{"compound": "amorphous SiO₂ with 4.1 OH/nm²", "system": "band of the symmetric C-H stretch of CH3 bonded to C (mixed with the antisymmetric C-H stretch of CH2 bonded to C and N; one mode per cell) at the reacting site after the step (O)2Hf(NEtMe)2* + H2O → (O)2Hf(NEtMe)(OH)* + HNEtMe (earlier: Hf(NEtMe)4 binds at O-H and loses NEtMe as HNEtMe, then the grafted group loses NEtMe as HNEtMe to another O-H), cell covering 1.5 square nanometres", "method": "r2SCAN+rVV10", "remark": "not checked against measurements; one small patch, and a learned potential made the glass; the product may have lower forms", "IR intensity per cell with the field normal to the surface [km/mol]": 22}
{"compound": "otherwise pristine 2×1-reconstructed silicon (001) surface", "system": "band of the Si-Cl stretch of Cl bonded to Si (one mode per cell) at the reacting site before the step Cl* + H* → HCl(g) (at neighbouring atoms of two dimers in one row (Si-Cl and Ge-H)), cell covering 2.4 square nanometres", "method": "rev-vdW-DF2", "remark": "not checked against measurements", "IR intensity per cell with the field normal to the surface [km/mol]": 24}